LAK on r2SCAN geometries run on a-In–Ga–Zn–O with cation ratio In:Ga:Zn = 3:1:2, In atom (bonded to 6 O; 3.89 Å from the defect) at interstitial H (charge -1; as H on metal; nearest metals In at 1.8 Å, In at 2.0 Å, In at 2.8 Å, In at 3.0 Å and In at 3.4 Å) (remark: such values missed their lab check, which had only other elements; a learned potential made the glass; usually not the lowest form at this charge; includes a lasting rearrangement of the glass) finished: QCC C_Q for In-115 = 180 MHz